Calculated properties

Formula  Symmetry  Case  Method  Remark  Result
gaseous SbMe2(tBu)  -  name: (tert-butyl)dimethylantimony  binary-encounter-Bethe (BEB) theory on Hartree-Fock orbitals with an ωB97M-V threshold  not checked against measurements  total ionisation cross section σ_ion for 10 eV electrons 0.641 Å²; total ionisation cross section σ_ion for 12 eV electrons 1.61 Å²; total ionisation cross section σ_ion for 15 eV electrons 3.50 Å²; total ionisation cross section σ_ion for 20 eV electrons 8.33 Å²; total ionisation cross section σ_ion for 30 eV electrons 15.2 Å²; total ionisation cross section σ_ion for 50 eV electrons 20.5 Å²
a shorted capacitor of wurtzite Zn0.67Mg0.33O (0001) between C-ended TaC(111) electrodes  -  8 cation planes thick, ordered alloy with zigzag chains of the rarer cation, rock-salt TaC strained to fit the film, abrupt single-domain model, planes counted from the interface that the polarization points away from  r2SCAN+rVV10  not checked against measurements  DOS at the Fermi level in cation layer 7 0.00039 per eV per cation; DOS at the Fermi level in cation layer 8 0.011 per eV per cation
AlSb  F-43m  stretched along [110], otherwise unconstrained  r²SCAN  -  smallest Christoffel matrix eigenvalue ρv² over all directions at 20% tensile strain 5.4 GPa
MgZn7Se8  F-43m  Rh on Zn's site, an ordered alloy, on the 4b site with 4 Se neighbours at a mean 2.47 Å  DD-RSH-CAM  -  spectral width of the emission at T = 300 K (h⁺ capture, initial q = -1) 0.30 eV
ZrO₂ with an amorphous structure  -  reaction Zr-O + H2S → Zr-SH + H-O of one molecule with one Zr-O bond, attack on Zr bonded to 6 O, cleaving one typical 2.04 Å bond to O that links 3 Zr, at 106° and 142° to that bond  r2SCAN+rVV10  this method missed its lab check on reaction energies; a learned potential made the glass; other bonds change too; the search is unsure in glasses with a metal; the attacked bond doesn't fully break  ΔG_rxn (25 °C, each gas at 1 bar) 2.19 eV; ΔG_rxn (400 °C, each gas at 1 bar) 2.88 eV; ΔG_rxn (900 °C, each gas at 1 bar) 3.77 eV
gaseous MoO2Et  -  name: ethyldioxomolybdenum  G0W0@ωB97X-D3(BJ)//ωB97X-D3(BJ)  not checked against measurements  electron binding energy of occupied level 7, numbered downward from the highest with degenerate levels taken together 12.8 eV; electron binding energy of occupied level 8, numbered downward from the highest with degenerate levels taken together 13.3 eV; electron binding energy of occupied level 9, numbered downward from the highest with degenerate levels taken together 13.8 eV; electron binding energy of occupied level 10, numbered downward from the highest with degenerate levels taken together 14.0 eV; electron binding energy of occupied level 11, numbered downward from the highest with degenerate levels taken together 15.0 eV; electron binding energy of occupied level 12, numbered downward from the highest with degenerate levels taken together 16.5 eV
Nb  Im-3m  substitutional Os dopant (Os_Nb)  r²SCAN  -  Os Bader charge -1.87 e; local magnetic moment on Os 0 Bohr magnetons; Ω_rel -5.3 Å^3; nearest Os–Nb separation 2.80 Å
4H-SiC  -  S atom occupying a C lattice site adjacent to the N interstitial (S_C–Nᵢ), 4H polytype, charge -1, on the C site with 4 Si at 1.88 to 1.90 Å, atom: Si with 1 N at 1.76 Å, 3 C at 1.89 to 1.96 Å and 1 S at 2.27 Å, 1.8 Å from the defect  r²SCAN  -  QTAIM atomic charge of Si in the ground state 2.78 e; change in Si Bader charge relative to the perfect crystal 0.04 e